DFT results

Calculations on Ta2Al (space group I4/mmm) with MACE-MPA-0 (machine-learned potential) yield a wavenumber of the lowest-lying optical phonon at the Brillouin zone centre (negative if imaginary) of 104.1 cm⁻¹.

Calculations on orthorhombic Cd4 S2 Se1 Te1 (space group No. 38) with vdW-DF-C09 yield a wavenumber of the lowest-lying optical phonon at the Brillouin zone centre (negative if imaginary) of 23.17 cm⁻¹.

Calculations on orthorhombic Mo1 Ta1 W2 (space group No. 71) with DFT-r2SCAN yield a wavenumber of the lowest-lying optical phonon at the Brillouin zone centre (negative if imaginary) of 154.8 cm⁻¹.

With DFT-PBEsol, we obtain for rhombohedral Ag4 As2 Ca1 (space group No. 166) a wavenumber of the lowest-lying optical phonon at the Brillouin zone centre (negative if imaginary) of 58.88 cm⁻¹.

Calculations on tetragonal As1 Br2 Cd4 Sb1 (space group No. 82) with PET-OMat-S (machine-learned potential) yield a wavenumber of the lowest-lying optical phonon at the Brillouin zone centre (negative if imaginary) of 17.11 cm⁻¹.

With DFT-r2SCAN, we obtain for orthorhombic Mg1 Te3 Zn2 (space group No. 31) a wavenumber of the lowest-lying optical phonon at the Brillouin zone centre (negative if imaginary) of 35.30 cm⁻¹, a direction-averaged lattice contribution to the thermal conductivity at room temperature of 11.06 W/mK and a mean phonon thermal conductivity κ_ph at room temperature, excluding phonon-isotope scattering of 11.41 W/mK.

Calculations on cubic Tl2SiF6 (space group Fm-3m) with DFT-r2SCAN yield a wavenumber of the lowest-lying optical phonon at the Brillouin zone centre (negative if imaginary) of 48.00 cm⁻¹.

Calculations on monoclinic Li2 Na2 O4 Sn1 (space group No. 12) with SevenNet-l3i5+D3(BJ) (machine-learned potential) yield a wavenumber of the lowest-lying optical phonon at the Brillouin zone centre (negative if imaginary) of 148.6 cm⁻¹.

Calculations on chalcopyrite zinc germanium arsenide ((001) biaxial strain, ε = +3.6%) with DFT (LDA) yield a wavenumber of the lowest-lying optical phonon at the Brillouin zone centre (negative if imaginary) of 66.75 cm⁻¹.

Calculations on hexagonal Cu2 Ga2 La1 Zr1 (space group No. 187) with PET-MAD-S 1.6 (machine-learned potential) yield a wavenumber of the lowest-lying optical phonon at the Brillouin zone centre (negative if imaginary) of 73.88 cm⁻¹.

With PET-OMat-S (machine-learned potential), we obtain for tetragonal Al1 Pd2 Ta1 (space group No. 123) ((001) biaxial strain, ε = +1%) a wavenumber of the lowest-lying optical phonon at the Brillouin zone centre (negative if imaginary) of 103.6 cm⁻¹.

With DFT-PBEsol, we obtain for trigonal dicesium hexachloroplutonate (space group No. 164) ((11-20) biaxial strain, ε = +1.6%) a wavenumber of the lowest-lying optical phonon at the Brillouin zone centre (negative if imaginary) of 34.78 cm⁻¹.

Calculations on orthorhombic ordered AlAs0.5Sb0.5 (space group No. 31) (pressure: 4.5 GPa) with DFT-PBEsol yield a wavenumber of the lowest-lying optical phonon at the Brillouin zone centre (negative if imaginary) of 24.23 cm⁻¹, a direction-averaged lattice contribution to the thermal conductivity at room temperature of 15.62 W/mK and a mean phonon thermal conductivity κ_ph at room temperature, excluding phonon-isotope scattering of 15.75 W/mK.

Calculations on LaNiAl4Ge2 (space group R-3m) (+2% biaxial strain in the (0001) plane, other dimensions held) with DFT-r2SCAN yield a wavenumber of the lowest-lying optical phonon at the Brillouin zone centre (negative if imaginary) of 77.96 cm⁻¹.

Calculations on tetragonal Ga1 Rh1 Sr1 (space group No. 129) ((001) biaxial strain, ε = -1.5%) with DFT-PBEsol yield a wavenumber of the lowest-lying optical phonon at the Brillouin zone centre (negative if imaginary) of 92.58 cm⁻¹.

With DFT-PBEsol, we obtain for orthorhombic Ga3 N7 Sc4 (space group No. 71) (remark: doubtful: two programs disagree under PBEsol) a wavenumber of the lowest-lying optical phonon at the Brillouin zone centre (negative if imaginary) of 21.20 cm⁻¹.